Calculated properties

formula  space group  system  method  remark  result
vanadium(IV) selenide  -  freestanding sheet, +0.5% biaxial strain in its plane  MACE-MPA-0 (machine-learned potential)  not the ground state  energy relative to the unstrained cell 0.386 meV/atom; mean in-plane stress, positive in tension 0.375 N/m
Mg4CdS4Te  R3m, #160  -1% biaxial strain in the (0001) plane  PET-OMAD-S+D3(BJ) (machine-learned potential)  -  volume 23.7 Å³/atom
Ba2AlNbO6  P4/mmm  -  PBE  -  density 6.149 g/cm³; mean distance to the nearest neighbour 2.152 Å; lattice constant a 4.043 Å; lattice constant c 8.103 Å; mean distance from the Ba site to its 12 nearest neighbours 2.866 Å
vanadium(III) oxide chloride  Pmmn, #59  +2.25% biaxial strain in the (001) plane, other dimensions held  r2SCAN+D3(BJ)  without LO-TO splitting  top optical phonon 529 cm-1